Simulation summary

Calculations on the band of the O-H stretch of hydrogen-bonded OH bonded to Ge (one mode per cell) at the reacting site after the step Ge-O-H* + HfCl4 → Ge-O-HfCl3* + HCl (earlier: GeCl4 binds at O-H and loses Cl as HCl, then H2O replaces the grafted group's Cl with OH, releasing HCl (three times)) on α-cristobalite SiO2(101) surface with 4.9 single silanol groups per nm² (cell area 1.6 nm²) with r2SCAN+rVV10 (remark: the product may have lower forms) yield an average length of the bonds undergoing the stretching vibration of 0.989 Å, a Cartesian interatomic force constant along the bond of 37.7 eV/Å² and a length of the H···O hydrogen bond of 1.70 Å.